Computed values

| Crystal | Case | Functional | Remark | Result |
|---|---|---|---|---|
| freestanding Hf0.5Zr0.5O2 membrane with (001) faces and 6 cation layers, derived from the polar oIII polymorph (Pca2_1) | polar axis c, Hf and Zr in alternate planes, with 1 × (O replaced by NH) on each face per 26 Å² cell, faces named by its polarization as cut | HSE06 on r2SCAN+rVV10 geometries | not checked against measurements; the film left that phase as it relaxed, and what it became depends on the search; sensitive to the arrangement of H; the k-mesh can miss a band edge | ionisation energy (polarization's positive face) 6.32 eV; ionisation energy (polarization's negative face) 5.99 eV; electron affinity (polarization's positive face) 2.20 eV; electron affinity (polarization's negative face) 1.87 eV; calculated band gap (counting any surface states) 4.12 eV |
| free-standing (001)-cut slab of Pbca TiO2 (brookite) containing 6 layers of metal atoms | Miller indices based on a 9.2 × 5.4 × 5.1 Å unit cell, relaxed in-plane lattice constants, areas taken before relaxation, unpassivated | one-shot HSE06 on r2SCAN+rVV10 orbitals and geometries | this method missed its lab check; the k-mesh can miss a band edge | ionisation energy (from the bulk band edge, mean of both faces) 8.19 eV |
| vacuum-separated HfO2 (110) slab containing 8 cation layers and constructed from the monoclinic structure (space group P21/c) | +1.5% in-plane biaxial strain, unpassivated | HSE06 on r2SCAN+rVV10 geometries | this method missed its lab check; the k-mesh can miss a band edge | ionisation energy (from the bulk band edge, mean of both faces) 6.80 eV |
| vacuum-separated ZrO2 (001) slab containing 6 cation planes and constructed from the antipolar orthorhombic structure (space group Pbca) | Miller indices referred to a 10.1 × 5.3 × 5.1 Å cell, under +1.5% biaxial strain, clean surfaces | r2SCAN+rVV10 | the same calculation in HSE06 missed its lab check; the k-mesh can miss a band edge | ionisation energy (from the bulk band edge, mean of both faces) 8.25 eV |